| compound | space group | case | functional | calculated electronic band gap [eV] |
|---|---|---|---|---|
| orthorhombic Hf1 Pt1 Si2 (010) | Pmc2_1 | 6.8 Å thick layer | DFT-r2SCAN | 0.00 |